Within MACE-MPA-0 (machine-learned potential), the point defect $\mathrm{Al_{Ge}}$ in GeBi$_{2}$Te$_{4}$ (#166) (1 of 4 replaced) (remark: doubtful: it includes the strain energy of another functional's geometry) is found to have a ΔE$_{sub}$ of -0.29 eV. Within PBEsol, the point defect $\mathrm{As_{S}}$ in MnS (#166) (1 of 14 replaced) is found to have a cell length a of 3.576 Å, a c of 8.639 Å, a mean distance between the dopant and its 6 nearest neighbours of 2.535 Å and a relative change in volume per atom of -0.136 %.